Computed values

Formula, Space group, System, Theory, Remark, Result
ferroelectric orthorhombic HfO2, -, "lanthanum-tantalum pair (La_Hf–Ta_Hf), most stable configuration of each charge state", HSE06 hybrid DFT, not checked against measurements, "lowest principal elastic dipole moment at charge 0 (positive sign: defect expands the lattice) 11.5 eV; second-largest principal component of the elastic dipole tensor for charge state 0 (positive if the defect expands the lattice) 13.4 eV; highest principal component of the elastic dipole tensor, P_max (charge state 0, positive for expansion of the host) 20.6 eV"
wurtzite GaN, P63mc, "cadmium-tin pair (Cd_Ga–Sn_Ga), most stable configuration of each charge state", r2SCAN meta-GGA, not checked against measurements, "lowest principal elastic dipole moment at charge 0 (positive sign: defect expands the lattice) 17.6 eV; second-largest principal component of the elastic dipole tensor for charge state 0 (positive if the defect expands the lattice) 18.8 eV; highest principal component of the elastic dipole tensor, P_max (charge state 0, positive for expansion of the host) 19.0 eV"
4H-SiC, -, "boron substitutional on silicon neighboring a vanadium substitutional on silicon, most stable configuration of each charge state", HSE06 hybrid DFT, not checked against measurements, "lowest principal elastic dipole moment at charge 0 (positive sign: defect expands the lattice) -8.3 eV; second-largest principal component of the elastic dipole tensor for charge state 0 (positive if the defect expands the lattice) -6.9 eV; highest principal component of the elastic dipole tensor, P_max (charge state 0, positive for expansion of the host) -5.8 eV"
alpha-quartz SiO2, -, "gallium-tin pair (Ga_Si–Sn_Si), most stable configuration of each charge state", HSE06 hybrid DFT, the supercell may bias an open shell's anisotropy; not checked against measurements, "lowest principal elastic dipole moment at charge 0 (positive sign: defect expands the lattice) 0.7 eV; second-largest principal component of the elastic dipole tensor for charge state 0 (positive if the defect expands the lattice) 1.6 eV; highest principal component of the elastic dipole tensor, P_max (charge state 0, positive for expansion of the host) 8.6 eV"
wurtzite AlN, P63mc, "B on Al's site next to Zr on Al's site, in its lowest form at each charge", r2SCAN meta-GGA, not checked against measurements, "lowest diagonal component of the elastic dipole tensor in its principal axes, for charge state -1 and a Fermi level at the valence band edge (positive if it swells the crystal) -3.8 eV; middle eigenvalue of the elastic dipole tensor, charge state -1, EF at the valence band maximum (positive for lattice expansion) 5.5 eV; largest elastic dipole eigenvalue at charge -1, Fermi energy at the valence-band maximum (positive if the lattice expands) 19.6 eV"
α-Al2O3, R-3c, "Si on Al's site next to Y on Al's site, in its lowest form at each charge", DD-r2SCAN, not checked against measurements, "lowest diagonal component of the elastic dipole tensor in its principal axes, for charge state +1 and a Fermi level at the valence band edge (positive if it swells the crystal) 14.0 eV; middle eigenvalue of the elastic dipole tensor, charge state +1, EF at the valence band maximum (positive for lattice expansion) 17.9 eV; largest elastic dipole eigenvalue at charge +1, Fermi energy at the valence-band maximum (positive if the lattice expands) 17.9 eV"
cubic GaAs, -, "sodium substitutional on gallium (Na_Ga), most stable configuration of each charge state", HSE06 hybrid DFT, -, "lowest diagonal component of the elastic dipole tensor in its principal axes, for charge state -1 and a Fermi level at the valence band edge (positive if it swells the crystal) 4.4 eV; middle eigenvalue of the elastic dipole tensor, charge state -1, EF at the valence band maximum (positive for lattice expansion) 6.8 eV; largest elastic dipole eigenvalue at charge -1, Fermi energy at the valence-band maximum (positive if the lattice expands) 6.8 eV"
monoclinic Ga2O3, -, "zirconium-oxygen pair (Zr_Ga–O_i), most stable configuration of each charge state", r2SCAN meta-GGA, not checked against measurements, "lowest diagonal component of the elastic dipole tensor in its principal axes, for charge state +1 and a Fermi level at the valence band edge (positive if it swells the crystal) 14.1 eV; middle eigenvalue of the elastic dipole tensor, charge state +1, EF at the valence band maximum (positive for lattice expansion) 18.1 eV; largest elastic dipole eigenvalue at charge +1, Fermi energy at the valence-band maximum (positive if the lattice expands) 20.5 eV"
Hf1 O4 Zr1, Pc, "lanthanum-yttrium pair (La_Hf–Y_Hf), ordered alloy, lowest-energy configuration for each charge state", HSE06 hybrid DFT, the pair may not be bound; not checked against measurements, "lowest diagonal component of the elastic dipole tensor in its principal axes, for charge state -2 and a Fermi level at the valence band edge (positive if it swells the crystal) 22.1 eV; middle eigenvalue of the elastic dipole tensor, charge state -2, EF at the valence band maximum (positive for lattice expansion) 34.1 eV; largest elastic dipole eigenvalue at charge -2, Fermi energy at the valence-band maximum (positive if the lattice expands) 36.9 eV"